First-principles data

r²SCAN predicts that Mg_Ga point defect close to the interface of amorphous SiO₂ on amorphous InGaZnO₄ (d_int = 2.7 Å (in a-InGaZnO₄, from interface #1)) (remark: one site in one model; the glass itself may hold the carrier; involves a charge at which the stack's own anions bond to each other; the same calculation in HSE06 missed its lab check) has a transition level above valence band of amorphous InGaZnO4 (+1/-1) of 0.29 eV.

TASK gives oxygen vacancy (V_O) close to the interface between amorphous Al₂O₃ and amorphous InGaZnO₄ (d_int = 0.4 Å (in a-Al₂O₃, from interface #2)) (remark: one site in one model; a metastable level in HSE06; includes a wider rearrangement of the stack; the same calculation in HSE06 missed its lab check) a transition level above valence band of amorphous InGaZnO4 (+1/0) of 1.47 eV.